Within HSE06, a H interstitial paired with an In dopant on a Hf site in monoclinic HfO₂ (P2₁/c) (charge -1, spin 1/2, about C1 symmetry) (remark: this charge is never the stable one) is found to have a total hydrogen spin population of 0.01 electrons, a total hafnium spin population of 0.64 electrons, a total indium spin population of 0.00 electrons and a total oxygen spin population of 0.35 electrons.